Simulation summary

Crystal, Symmetry, System, Theory, Solution energy of Si on the B site [eV], B-site substitutional solution enthalpy of Si at solute saturation [eV], ΔV per Si-for-B substitution [Å³]
AlB2-type B2Y, "P6/mmm, hexagonal", dilute Si dopant, DFT-r2SCAN, -1.02, 0.98, 9.1